DFT results

evGW0@PBEsol predicts that Ge2SbScTe5 (P3m1) (+2% biaxial strain in the (0001) plane, other dimensions held) has a calculated direct gap Eg,dir of 0.779 eV.

PBEsol+DMFT gives Co2HfPt2Zn2Zr (P-4m2) a largest long-lived d-shell local moment in the paramagnetic state of 0.716 Bohr magnetons, a maximum short-time (τ = 0) d-shell moment of 1.513 Bohr magnetons and a ratio of the quasiparticle effective mass to the band mass of 2.152.

EAM (force field) gives CoFePt5 (R3m) (+1.5% uniaxial strain along [0001], other dimensions held) an E_strain of 3.231 meV atom⁻¹ and an applied uniaxial stress (σ > 0 for tension) of 4.927 GPa.

TM gives C4Ta3V (Pm-3m) a density of states N(E) averaged over approximately EF ± 0.2 eV of 0.435 states/eV per atom.